At the r²SCAN+rVV10 level, a top Ni atom (originally bonded to 5 O) carrying 2 tfac (the surface has 2 H on its O atoms; tfac = trifluoroacetylacetonate) on bare NiO(100) (1.38 nm² cell) (remark: crowded by its periodic images) shows a Ni Bader charge of 1.30 e, an overall QTAIM (Bader) charge of the ligands of -1.55 e, a Δz of the Ni atom (positive outward) of 2.08 Å, a shortest bond length between the Ni atom and the surface of 1.98 Å and a residual coordination number of the Ni atom to the surface of 1.